DFT results

A (001)-cut slab of NY (about 12 Å thick, with La for the outermost Y) was studied in GGA-PBE, where its work function Φ equals 1.8 eV.